FeIr2Al4 (P4/mmm) by OFR2 -> density of states within about 0.4 eV of the Fermi level 0.328 states/eV per atom
ReLi2O3 (No. 167), neutral interstitial Li, 48-atom cell by DFT (PBEsol) (remark: doubtful) -> density of states within about 0.4 eV of the Fermi level 0.294 states/eV per atom, spin polarisation near the Fermi level 2.03 %, net spin moment of the cell 0.290 μB, largest spin moment on one atom 1.008 μB
AlAgPdPt (No. 99) by optB88-vdW -> density of states within about 0.4 eV of the Fermi level 0.269 states/eV per atom
HgCu2GeSe2Te2 (No. 5), As atom occupying a Te lattice site, 1 in 8 by r2SCAN+SOC -> density of states within about 0.4 eV of the Fermi level 0.285 states/eV per atom